Computed values

| crystal | symmetry | case | method | remark | highest phonon wavenumber at q = 0 (without LO–TO splitting) [1/cm] |
|---|---|---|---|---|---|
| orthorhombic TiSnO4 | Cmmm | keeping the GeSnO4 lattice | GGA-PBEsol | doubtful; without LO-TO splitting | 822 |